Computed values

LDA run on rock salt-type AlN:Be,Zr (12.5% Be, 12.5% Zr, relative to all cations), zero pressure, one Al36Be6Zr6N48 SQS (remark: not checked against measurements) finished: cell length a = 4.101 angstrom
r2SCAN+rVV10 run on Li-substituted polar orthorhombic Hf0.5Zr0.5O2 with Li on 6.25% of cation sites and 4.69% of the O sites vacant to compensate it, zero pressure, one Hf15Zr15Li2O61 SQS (remark: not checked against measurements; the polar phase is strongly distorted) finished: cell length a = 5.202 angstrom, lattice parameter b = 5.051 angstrom, unit-cell parameter c = 5.092 angstrom
LDA run on In/Ta co-substituted anatase TiO2 with 1 In and 1 Ta on the Ti sublattice per 16 f.u., minimum-energy arrangement among those tried, cell and ions relaxed to zero stress, Pmm2, a ≤ b along the undistorted anatase axes (remark: not checked against measurements) finished: a-axis length = 3.756 angstrom, b = 3.765 angstrom, c-axis length = 9.639 angstrom, V/Z = 34.08 Å3
r2SCAN+rVV10 run on layered hexagonal GaN alloyed with Mg and Ti (16.7% and 16.7% of the cation sublattice, respectively), flat layers imposed, film constrained in plane to the (0001) net of the wurtzite phase, equibiaxial strain -2%, alloy modeled by one Ga32Mg8Ti8N48 SQS (remark: not checked against measurements) finished: cell length a = 3.164 angstrom, unit-cell parameter c = 5.050 angstrom
r2SCAN run on layered hexagonal (held flat) GaN with Ca on 8.33% of the cation sites and Nb on 4.17% of the cation sites, stress-free, one quasi-random Ga42Ca4Nb2N48 cell (remark: not checked against measurements) finished: cell length a = 3.375 angstrom, unit-cell parameter c = 4.721 angstrom
r2SCAN+rVV10 run on layered hexagonal GaN alloyed with Mg and Zr (8.33% and 8.33% of the cation sublattice, respectively), flat layers imposed, film constrained in plane to the (0001) net of the wurtzite phase, equibiaxial strain -2%, alloy modeled by one Ga40Mg4Zr4N48 SQS (remark: not checked against measurements) finished: cell length a = 3.168 angstrom, unit-cell parameter c = 5.207 angstrom
PBEsol run on BaZrO3 (perovskite, 8 f.u.) with 1 Ga-for-Zr and 1 Nb-for-Zr substitutions, lowest-energy config. found, stress = 0, SG C2/m, pseudocubic a ≤ b ≤ c (remark: not checked against measurements) finished: a-axis length = 4.136 angstrom, b = 4.136 angstrom, c-axis length = 4.156 angstrom, V/Z = 71.09 Å3, mean bridging-anion bond angle between neighbouring octahedra = 173.8 degrees, largest cell-angle deviation Δθ_max from 90° = 0.1 degrees
PBEsol run on ZnO:S (wurtzite, 8.33% of anion sites substituted), no applied stress or strain, modeled with a Zn48O44S4 cell (remark: not checked against measurements) finished: cell length a = 3.272 angstrom, unit-cell parameter c = 5.291 angstrom
PBEsol run on layered hexagonal (held flat) AlN with Ca on 16.7% of the cation sites and Sn on 16.7% of the cation sites, stress-free, one quasi-random Al32Ca8Sn8N48 cell (remark: not checked against measurements) finished: cell length a = 3.476 angstrom, unit-cell parameter c = 4.415 angstrom
PBEsol run on rock salt-type AlN:Sr,Zr (4.17% Sr, 4.17% Zr, relative to all cations), zero pressure, one Al44Sr2Zr2N48 SQS (remark: not checked against measurements) finished: cell length a = 4.139 angstrom
r2SCAN run on zinc blende GaN co-doped with 8.33% Li and 16.7% Zr on the cation sites, zero pressure, one Ga36Zr8Li4N48 SQS (remark: not checked against measurements) finished: cell length a = 4.591 angstrom
LDA run on polar Pca2₁ ZrO2 with cation-site fractions of 6.25% Mg and 6.25% W, zero pressure, one Zr28Mg2W2O64 SQS (remark: not checked against measurements) finished: cell length a = 5.199 angstrom, lattice parameter b = 4.992 angstrom, unit-cell parameter c = 5.017 angstrom
PBEsol run on rock salt-type GaN:Zn,W (25% Zn, 8.33% W, relative to all cations), zero pressure, one Ga32Zn12W4N48 SQS (remark: not checked against measurements) finished: cell length a = 4.277 angstrom
PBEsol run on AlN:Mg (rock salt, 6.25 cation% Mg, 2.08% of N sites vacant for charge compensation), zero pressure, one Al45Mg3N47 SQS (remark: not checked against measurements) finished: cell length a = 4.068 angstrom
LDA run on rock salt-type AlN:Mg,V (25% Mg, 12.5% V, relative to all cations), zero pressure, one Al30Mg12V6N48 SQS (remark: not checked against measurements) finished: cell length a = 4.089 angstrom
PBEsol run on h-BN-like bulk Al0.75Sc0.25N (layers kept flat) with 2.08% cation-site Ca and 2.08% anion-site O substitution, zero pressure, one Al35Sc12CaN47O SQS (remark: not checked against measurements) finished: cell length a = 3.413 angstrom, unit-cell parameter c = 4.258 angstrom